amorphous Ta2O5 surface bearing 4.7 OH groups per nm², reaction O-H* + Ru(EtCp)2 → O-Ru(EtCp)* + EtCpH (Ru(EtCp)2 = bis(ethylcyclopentadienyl)ruthenium) at a full inhibitor layer of (dimethylamino)trimethylsilane (bound by SiMe3(NMe2) + H* → SiC3H9* + C2H7N; 3.9 per nm²), slab cell with a surface area of 1.27 nm²; ωB97M-V//r2SCAN+rVV10 (remark: not checked against measurements; crowded by its periodic images; from a constrained structure, not a true saddle; one patch of a glass that a learned potential made; the slab has a lower form); transition-state energy relative to the adsorbed state: 6.91 eV